Simulation summary

Ag12Zn3Ga (space group P4/mmm), neutral Zn-on-Ag antisite (site 3 of 5), 32-atom cell, from the pure elements
functional: HSE06
remark: doubtful: it includes the strain energy of another functional's geometry
defect formation energy: -0.07 eV

In2Al3As4Sb (space group I-4m2), Te substituting for As (site 2 of 2), 1 in 12
functional: LDA
calculated maximum gap around the Fermi energy: 0.400 eV
calculated HOMO-LUMO energy gap ΔE_HL: 0.000 eV

Bi5Sb3S12 (space group Pm)
functional: M06-2X
calculated band gap E_g: 4.07 eV

RbLiCl2 (space group P4/nmm), neutral Li interstitial, 32-atom cell, from the pure elements
functional: HSE06
remark: doubtful: it includes the strain energy of another functional's geometry
defect formation energy: 2.09 eV